Calculated properties

crystal & symmetry & theory & result \\
\hline
CsHgZnF6 & Imma & r2SCAN & number of electrons in occupied 2p states per F atom 5.7; centre of gravity of the occupied F 2p states with respect to the Fermi energy -2.64 eV \\
CsVAt$_{3}$ & No. 194 & r2SCAN+rVV10 & number of electrons in occupied 5p states per Cs atom 6.0; occupied Cs 5p band center relative to the valence band maximum -8.81 eV; number of electrons in occupied 3d states per V atom 3.8; occupied V 3d band center relative to the valence band maximum -0.76 eV; number of electrons in occupied 6p states per At atom 5.5; occupied At 6p band center relative to the valence band maximum -2.41 eV \\
intermetallic SrGa$_{3}$Sn & No. 44 & r2SCAN & number of electrons in occupied 4s states per Ga atom 1.2; centre of gravity of the occupied Ga 4s states with respect to the Fermi energy -6.41 eV; number of electrons in occupied 4p states per Ga atom 2.2; centre of gravity of the occupied Ga 4p states with respect to the Fermi energy -3.59 eV; number of electrons in occupied 5s states per Sn atom 1.3; centre of gravity of the occupied Sn 5s states with respect to the Fermi energy -7.95 eV \\
Cs$_{2}$TiBr$_{2}$F$_{4}$ & No. 139 & r2SCAN+rVV10 & number of electrons in occupied 5p states per Cs atom 6.0; occupied Cs 5p band center relative to the valence band maximum -6.11 eV; number of electrons in occupied 3d states per Ti atom 1.9; occupied Ti 3d band center relative to the valence band maximum -3.70 eV; number of electrons in occupied 4p states per Br atom 5.5; occupied Br 4p band center relative to the valence band maximum -0.62 eV \\
Pa2Ru6P & Fm-3m & r2SCAN & number of electrons in occupied 6d states per Pa atom 3.1; centre of gravity of the occupied Pa 6d states with respect to the Fermi energy -2.93 eV; number of electrons in occupied 5f states per Pa atom 1.6; centre of gravity of the occupied Pa 5f states with respect to the Fermi energy -1.77 eV; number of electrons in occupied 4d states per Ru atom 7.2; centre of gravity of the occupied Ru 4d states with respect to the Fermi energy -2.55 eV \\
Li4FeO4 & P-1 & r2SCAN+U & number of electrons in occupied 3d states per Fe atom 5.7; occupied Fe 3d band center relative to the valence band maximum -5.09 eV; number of electrons in occupied 2p states per O atom 5.2; occupied O 2p band center relative to the valence band maximum -2.44 eV \\
intermetallic Sc$_{3}$MgZr$_{4}$ & No. 2 & r2SCAN & number of electrons in occupied 3d states per Sc atom 1.8; centre of gravity of the occupied Sc 3d states with respect to the Fermi energy -0.99 eV; number of electrons in occupied 4d states per Zr atom 3.2; centre of gravity of the occupied Zr 4d states with respect to the Fermi energy -1.30 eV \\
intermetallic MnRh$_{5}$Pt$_{6}$ & No. 71 & r2SCAN & number of electrons in occupied 3d states per Mn atom 5.5; centre of gravity of the occupied Mn 3d states with respect to the Fermi energy -2.90 eV; number of electrons in occupied 4d states per Rh atom 8.2; centre of gravity of the occupied Rh 4d states with respect to the Fermi energy -2.77 eV; number of electrons in occupied 5d states per Pt atom 8.9; centre of gravity of the occupied Pt 5d states with respect to the Fermi energy -3.81 eV \\